Computed values

Task: estimate the TPSS result for Fe1 La1 Ru1 Si2 (I-4m2, #119) (remark: doubtful: it includes the strain energy of another functional's geometry).
Answer: ΔHf -0.70 eV/atom

Q: What does N12 give for Ba2SrCaSe3S (C2/m) (C2/m order with 50% unlike pairs) (remark: doubtful: it includes the strain energy of another functional's geometry)?
A: The ΔHf is -1.86 eV/atom.

Task: estimate the r2SCAN result for Mg1 Te3 Zn2 (Cc, #9).
Answer: ΔHf -0.72 eV/atom

Task: estimate the vdW-DF-C09 result for Mg3CdHfO6 (R3m).
Answer: density of states within about 0.4 eV of the Fermi energy 0.283 states/eV per atom

Q: What does HSE06 give for Cd1 Hf6 Si1 Zn4 (Cmmm, #65)?
A: The calculated band gap Eg is 0.00 eV.

Task: estimate the HISS result for C4H6N6O3 (C2/c, #15) ((001) in-plane biaxial strain of +2.4%, no out-of-plane cell relaxation).
Answer: calculated Eg^dir 4.100 eV

Q: What does PET-OMat-S (machine-learned potential) give for B4 Nb3 Ti1 (Pmm2, #25)?
A: The bulk elastic modulus is 243 GPa.

Q: What does r2SCAN give for Ir1 Ru3 W4 (Fmm2, #42)?
A: The lattice parameter a is 5.606 angstrom, the lattice constant b is 8.881 angstrom, the c is 9.533 angstrom, the density is 17.22 g/cm^3 and the mean distance to the closest neighbouring atom is 2.699 angstrom.

Q: What does PET-OMat-S (machine-learned potential) give for Co1 Ni5 (P4/mmm, #123)?
A: The minimum optical phonon frequency ω_min at the Γ point (imaginary modes negative) is 108.4 cm^-1.

Q: What does LDA give for Cu1 Ni3 V4 (Fmm2, #42)?
A: The density of states within about 0.2 eV of the Fermi energy is 1.135 states/eV per atom.

Q: What does SevenNet-l3i5 (machine-learned potential) give for Cu7 O12 Sc1 (Im-3, #204) ((110) biaxial strain, ε = -1.5%)?
A: The energy difference ΔE with respect to the unstrained lattice is 3.434 meV per atom and the average in-plane normal stress (+ tensile, − compressive) is -3.876 GPa.

Task: estimate the LAK result for PbHg3Te4 (R3m) (remark: doubtful: it includes the strain energy of another functional's geometry).
Answer: ΔHf -0.08 eV/atom